{"formula": "LiFe5O8", "sg": "P4332, cubic", "xc": "r²SCAN+U", "formation energy per atom [eV atom⁻¹]": -1.79}
{"formula": "GaHfN2", "sg": "P63/mmc, hexagonal", "xc": "r2SCAN", "formation energy per atom [eV atom⁻¹]": -1.04}
{"formula": "CuZnV2O6", "sg": "Cc, monoclinic", "xc": "r²SCAN+U", "formation energy per atom [eV atom⁻¹]": -1.98}
{"formula": "La3MoO6", "sg": "P1", "xc": "r2SCAN", "formation energy per atom [eV atom⁻¹]": -3.25}